First-principles data

At the SevenNet-0 (machine-learned potential) level, IrCo$_2$Al (space group P4/mmm) (remark: doubtful: it relaxed to a cell whose proportions differ from the given one's by over 8%) shows a minimum optical phonon frequency ω$_{min}$ at the Γ point (imaginary modes negative) of 106.5 cm⁻¹.
At the MACE-MPA-0+D3(BJ) (machine-learned potential) level, CdZn$_2$Ga$_2$O$_6$ (space group R3m) shows a minimum optical phonon frequency ω$_{min}$ at the Γ point (imaginary modes negative) of 37.25 cm⁻¹.
At the LDA level, ordered TiS$_{1.5}$Se$_{0.5}$ (space group P3m1) shows a minimum optical phonon frequency ω$_{min}$ at the Γ point (imaginary modes negative) of 44.05 cm⁻¹.
At the PBEsol level, ZrW$_3$N$_4$ (space group C2/m) shows a minimum optical phonon frequency ω$_{min}$ at the Γ point (imaginary modes negative) of -67.66 cm⁻¹.
At the PET-MAD-S 1.6+D3(BJ) (machine-learned potential) level, YGa$_2$N$_3$ (space group P$\bar{3}$m1) (fixed YSc$_2$N$_3$ cell) shows a minimum optical phonon frequency ω$_{min}$ at the Γ point (imaginary modes negative) of -240.3 cm⁻¹.
At the PBEsol level, CuAu-ordered In$_{0.5}$Ga$_{0.5}$Sb (strained +5.4% in shear between [110] and [001]) shows a minimum optical phonon frequency ω$_{min}$ at the Γ point (imaginary modes negative) of 41.01 cm⁻¹.
According to r²SCAN+rVV10, ordered W$_{0.5}$Mo$_{0.5}$S$_2$ (space group P$\bar{6}$m2) (under biaxial strain of +2% in the (0001) plane) has a minimum optical phonon frequency ω$_{min}$ at the Γ point (imaginary modes negative) of 28.62 cm⁻¹.
According to PBE, RuCo$_4$Si$_{10}$ (space group Immm) has a minimum optical phonon frequency ω$_{min}$ at the Γ point (imaginary modes negative) of 71.53 cm⁻¹.